Crystal	Symmetry	System	Method	Remark	Result
ordered Al₀.₅Ga₀.₅N	P3m1, no. 156	[11-20] axis strained by +2.4%, remaining dimensions unchanged	MACE-MPA-0+D3(BJ) (machine-learned potential)	-	strain energy Es 6.700 meV per atom; uniaxial stress σ (positive in tension) 8.054 GPa
Zn₃PbSSe₃	Pmm2, no. 25	+0.5% [010] uniaxial strain	r2SCAN	-	strain energy Es 0.052 meV per atom; uniaxial stress σ (positive in tension) 0.112 GPa
NbTaSrBa₃O₉	P3m1, no. 156	(0001) biaxial strain, ε = +3%	r2SCAN	doubtful: two programs disagree under PBEsol	strain energy Es 15.64 meV per atom
Sb₂Se₂Te	R3m, no. 160	+1.5% shear deformation between [11-20] and [1-100]	r2SCAN+D3(BJ)	-	strain energy Es 0.645 meV per atom; tangential stress 0.478 GPa
FeB-type ZrGe	-	(001) biaxial strain, ε = -0.75%	CHGNet 0.3.0 (machine-learned potential)	-	strain energy Es 0.858 meV per atom; average in-plane stress (tensile positive) -1.024 GPa
In₄AuAgYb₂	Amm2, no. 38	[010] axis strained by +3%, remaining dimensions unchanged	MACE-MPA-0 (machine-learned potential)	-	strain energy Es 5.438 meV per atom; uniaxial stress σ (positive in tension) 2.339 GPa
NiPd₂Ti₅Si₈	Pm, no. 6	(001) biaxial strain, ε = +1%	PET-OMat-S (machine-learned potential)	-	strain energy Es 2.041 meV per atom; average in-plane stress (tensile positive) 2.195 GPa
Pd₈Rh	I4/mmm, no. 139	(001) biaxial strain, ε = +2.25%	PET-OMAD-S (machine-learned potential)	-	strain energy Es 5.382 meV per atom; average in-plane stress (tensile positive) 2.569 GPa